Simulation summary

With r²SCAN+rVV10, we obtain for a film of ZnS(110) (F-43m) on Sc<sub>2</sub>S<sub>3</sub>(001) (Fddd) a work of separation (WoS) of 1.21 J/m2, a closest atomic contact across the interface of 2.32 Å and a potential step due to the interface dipole of 0.603 eV.

Calculations on a film of Zr<sub>3</sub>Te(100) (I-4) on LiF(100) (Fm-3m) with r²SCAN+rVV10 with HSE06 band edges (remark: this method failed a lab check: a barrier's change between two metals on one substrate) yield a Φ<sub>Bn</sub> of 4.02 eV and a Φ<sub>Bp</sub> of 7.83 eV.

Calculations on Ga<sub>2</sub>Ir<sub>3</sub>Pr in P6/mmm with DFT-r2SCAN yield a compression modulus of 188 GPa.

Calculations on Ta(110) on HfN(110) (rock salt structure) with r²SCAN+rVV10 yield an interfacial cleavage energy of 3.90 J/m2, an interfacial work of adhesion (bounded above by 2γ of the metal) of 3.90 J/m2, a contact angle of 68.7 degrees and an interfacial separation of 2.16 Å.

With r²SCAN+rVV10 with HSE06 band edges, we obtain for BeF<sub>2</sub>(10-10) (P3<sub>1</sub>21) on a Ge<sub>2</sub>ON<sub>2</sub>(010) (Cmc2<sub>1</sub>) substrate a valence band lineup (BeF<sub>2</sub> measured from Ge<sub>2</sub>ON<sub>2</sub>) of -3.84 eV and a conduction band lineup (BeF<sub>2</sub> measured from Ge<sub>2</sub>ON<sub>2</sub>) of 2.76 eV.

Calculations on R-3m Ba3P2O8(01-15) on P4/nbm BaAl2Te4(100) with r²SCAN+rVV10 yield a work of separation (WoS) of 0.456 J/m2, a closest atomic contact across the interface of 2.60 Å and a potential step due to the interface dipole of -1.25 eV.

Calculations on a film of Co(10-10) (P6<sub>3</sub>/mmc) on Os(0001) (P6<sub>3</sub>/mmc) with r²SCAN+rVV10 yield a work of separation (WoS) of 4.96 J/m2, a closest atomic contact across the interface of 2.43 Å and a work function of Co minus that of Os of -0.656 eV.

Calculations on a film of Cd(10-10) (P6<sub>3</sub>/mmc) on BeTe(110) (F-43m) with r²SCAN+rVV10 (remark: this method failed a lab check: work of separation) yield a work of separation (WoS) of 0.433 J/m2.

Calculations on a film of Au(110) (Fm-3m) on Fe(110) (Im-3m) with r²SCAN+rVV10 yield a work of separation (WoS) of 3.55 J/m2, a closest atomic contact across the interface of 2.58 Å and a work function of Au minus that of Fe of 0.0263 eV.

Calculations on a film of Cu(111) (Fm-3m) on PtCoO<sub>2</sub>(0001) (R-3m), coincidence cell 4 with r²SCAN+rVV10 yield a work of separation (WoS) of 5.02 J/m2, a closest atomic contact across the interface of 2.40 Å and a work function of Cu minus that of PtCoO<sub>2</sub> of -0.146 eV.

Calculations on R-3m PdCoO2(0001) on Cmcm ZrGe2(021) with r²SCAN+rVV10 yield a work of separation (WoS) of 4.26 J/m2, a closest atomic contact across the interface of 2.29 Å and a work function of PdCoO<sub>2</sub> minus that of ZrGe<sub>2</sub> of -0.344 eV.

Calculations on As<sub>3</sub>Sb<sub>4</sub> in R-3m with r²SCAN+rVV10 yield a formation energy of 0.01 eV/atom.

With r²SCAN+rVV10, we obtain for a film of Ti<sub>2</sub>Se(010) (Pnnm) on RbAu(110) (Pm-3m) a closest atomic contact across the interface of 2.63 Å.

Calculations on the Al<sub>x</sub>Ga<sub>1−x</sub>N (x = 0.4375)/In<sub>x</sub>Ga<sub>1−x</sub>N (x = 0.125) heterojunction, strained to GaN (0001) with HSE06 + spin-orbit coupling yield a conduction band lineup (In<sub>0.125</sub>Ga<sub>0.875</sub>N measured from Al<sub>0.4375</sub>Ga<sub>0.5625</sub>N) of -0.846 eV, a theoretical E<sub>g</sub>(Al<sub>0.4375</sub>Ga<sub>0.5625</sub>N) of 4.00 eV and a theoretical E<sub>g</sub>(In<sub>0.125</sub>Ga<sub>0.875</sub>N) of 2.75 eV.

Calculations on LuPO<sub>4</sub>(100) (I4<sub>1</sub>/amd) on a WSe<sub>2</sub>(0001) (P6<sub>3</sub>/mmc) substrate with r²SCAN+rVV10 with HSE06 band edges yield a valence band lineup (LuPO<sub>4</sub> measured from WSe<sub>2</sub>) of -3.77 eV and a conduction band lineup (LuPO<sub>4</sub> measured from WSe<sub>2</sub>) of 3.10 eV.

With r²SCAN+rVV10 with HSE06 band edges, we obtain for PbSe(110) (Fm-3m) on a MnO<sub>2</sub>(110) (P4<sub>2</sub>/mnm) substrate, coincidence cell 2 a valence band lineup (PbSe measured from MnO<sub>2</sub>) of 1.56 eV and a conduction band lineup (PbSe measured from MnO<sub>2</sub>) of 0.0929 eV.